DFT results

crystal, symmetry, system, method, remark, result
TaSi7C8, R3m, +0.8% uniaxial strain along [0001], GFN1-xTB (tight binding), "doubtful: the average over energy may be far from the value at the Fermi level itself, and can even change the other way", density of states within about 0.4 eV of the Fermi energy 0.155 states/eV per atom
CoNiGeSi, Pm, -1% biaxial strain in the (001) plane, LDA, -, density of states within about 0.4 eV of the Fermi energy 0.356 states/eV per atom; E(ε) − E(0) 2.380 meV atom⁻¹; direction-averaged in-plane stress σip (positive for tension) -3.232 GPa